At the rev-vdW-DF2 level, SiH3Cl(ads) → SiH3(ads) + Cl(ads) on Si-terminated NbSi2(10-12) at an Cl precoverage of 9.1 nm⁻² (periodic surface cell of 1.53 square nanometres) (remark: this method missed its lab check on clean surfaces' barriers; the layer has a lower arrangement that the search missed; the barrier may be too high, as the path starts above the reactants' lowest state; the surface itself rearranges; counts from the reactant's rearranged layer; the top may be too high, as its layer is in a higher form than the reactant's; the search may have missed a lower arrangement of the layer; may include a further rebuilding of the surface) shows a transition-state level on the energy profile, with the gas-phase reactant as zero of 2.18 eV.

According to DFT-PBEsol, Li at an interstitial site (Li_i) in rutile SnO2 [No. 136] (charge state +1) has a Li self-force constant along the softest principal axis of 3.3 eV/Å², an intermediate principal value of the onsite force-constant tensor Φii of the lithium atom of 11.1 eV/Å² and an on-site IFC of Li (stiffest axis) of 11.1 eV/Å².

At the DFT-r2SCAN level, a Be dopant on a Si site (Be_Si) in IrSi [No. 62] (chemical potentials bounded by the elemental phases or spontaneous vacancy formation, competing compounds not considered) (remark: not checked against measurements) shows a dissolution energy of Be from bulk Be (Ir-rich) of -0.24 eV and a dissolution energy of Be from bulk Be (Si-rich) of 1.22 eV.

At the HSE06 (partly with r2SCAN force constants) + T-matrix and Boltzmann transport level, a Co dopant on a Hf site (Co_Hf) in monoclinic HfO2 (q = -2, S = 3/2, n_def = 1×10²⁰ cm⁻³, without phonon–carrier scattering, orientational average) (remark: the same calculation in r2SCAN missed its lab check on dopants that give free carriers; the defect's scattering is probably a little low; leaves out scattering by the defect's spin or reorientation; the host's anharmonic force constants fit less well than usual) shows a κph at 300 K for a 20 nm phonon-boundary scattering length of 4.87 W/mK, a κph at 300 K for a 100 nm phonon-boundary scattering length of 7.30 W/mK and a κph at 300 K for a 1000 nm phonon-boundary scattering length of 10.0 W/mK.

According to DFT-HSE06, a Se dopant on an O site (Se_O) in monoclinic ZrO2 [No. 14] (O site with Zr coordination number 3 and average bond distance 2.09 Å, supercell moment 0 μB for charge +8, 1 μB for charge +7) (remark: it has rearranged away from the named sites; one charge is never the lowest (negative U); an unsure charge correction; such energies were too low in their lab check) has a vertical photoluminescence energy for electron capture at charge +8 of 2.07 eV.

At the DFT-HSE06 level, O on N's site with added H near the interface of pseudomorphic Al0.25Ga0.75N on GaN(0001) (3.4 Å into the Al0.25Ga0.75N from interface 1, the Ga face, (0001), of GaN against Al0.25Ga0.75N) (remark: one site in one model) shows a net spin polarization N↑ − N↓ in charge state +1 of 1 μ_B and a Hirshfeld spin on the main spin-bearing atom, Ga, q = +1 of 0.24 μ_B.

According to DFT-r2SCAN, an extra Sn atom in amorphous Ni50Zr50 (relaxed from the largest voids, mean over sites) (remark: not checked against measurements; a learned potential made the glass) has a heat of solution relative to bulk Sn of -0.48 eV.

According to r2SCAN molecular dynamics, a struck O lattice atom in ZnGaInO4 (layered, Ga/Zn-ordered structure, axes b < a < c, bonded to 2 Ga and 2 Zn, 182-atom cell at 0 K, kicked about 3° off [010], 33° from pointing at a bonded neighbour, on a line that passes 0.2 Å from the O atom 3.3 Å ahead, one trajectory after a recoil of 17.2 eV) (remark: may be off, as a trajectory didn't conserve energy well; may depend on the k-points and the cell's size) has a potential energy increase ΔU with respect to the ideal lattice after 28.59 fs of 11.61 eV, a potential energy increase ΔU with respect to the ideal lattice after 41.48 fs of 11.07 eV, a potential energy increase ΔU with respect to the ideal lattice after 63.89 fs of 12.36 eV, a potential energy increase ΔU with respect to the ideal lattice after 93.38 fs of 12.52 eV, a potential energy increase ΔU with respect to the ideal lattice after 138.98 fs of 12.41 eV and a potential energy increase ΔU with respect to the ideal lattice after 209.51 fs of 11.23 eV.